Simulation summary

| crystal | symmetry | theory | result |
|---|---|---|---|
| ScHf₄ | I4/m | PET-OMAD-S (machine-learned potential) | shear modulus (VRH average) 35.66 GPa; Young's modulus (Voigt–Reuss–Hill average) 95.65 GPa; c11 135.1 GPa; c12 77.42 GPa; c13 88.75 GPa; c33 123.4 GPa |
| Rb₃TaO₈ | I4̄2m | PET-OMAD-S (machine-learned potential) | shear modulus (VRH average) 10.99 GPa; Young's modulus (Voigt–Reuss–Hill average) 29.65 GPa; c11 62.74 GPa; c12 33.17 GPa; c13 20.35 GPa; c33 37.37 GPa |
| Cs₄AuLiAs₂ | C2/m | GGA-PBEsol | shear modulus (VRH average) 6.34 GPa; Young's modulus (Voigt–Reuss–Hill average) 16.94 GPa; Hill-averaged Poisson ratio 0.337; longitudinal wave speed cL in a polycrystal 2.211 km s⁻¹; S-wave velocity of the polycrystalline material 1.096 km s⁻¹ |
| Ga₂AlPSb₂ | Imm2 | PET-OMat-S (machine-learned potential) | shear modulus (VRH average) 33.28 GPa; Young's modulus (Voigt–Reuss–Hill average) 82.82 GPa; Hill-averaged Poisson ratio 0.244; Vickers hardness HV from an empirical formula 5.025 GPa; longitudinal wave speed cL in a polycrystal 4.629 km s⁻¹; S-wave velocity of the polycrystalline material 2.692 km s⁻¹ |
| ZrNi₆Al | P4/mmm | EAM (force field) | shear modulus (VRH average) 46.42 GPa; Young's modulus (Voigt–Reuss–Hill average) 123.9 GPa; c11 159.0 GPa; c12 111.5 GPa; c13 105.9 GPa; c33 159.4 GPa |
| Pb₅S₂Se₃ | R3̄m | PET-OMAD-S (machine-learned potential) | shear modulus (VRH average) 23.37 GPa; Young's modulus (Voigt–Reuss–Hill average) 60.61 GPa; c11 80.12 GPa; c12 26.83 GPa; c13 42.21 GPa; c33 64.81 GPa |
| HfPdCuSi2 | I-4m2 | MACE-MPA-0 (machine-learned potential) | shear modulus (VRH average) 62.66 GPa; Young's modulus (Voigt–Reuss–Hill average) 166.9 GPa; c11 206.3 GPa; c12 132.2 GPa; c13 134.9 GPa; c33 288.9 GPa |
| MgAt₂ | P4₂/nmc | rVV10 | shear modulus (VRH average) 5.51 GPa; Young's modulus (Voigt–Reuss–Hill average) 14.75 GPa; c11 31.11 GPa; c12 4.73 GPa; c13 11.62 GPa |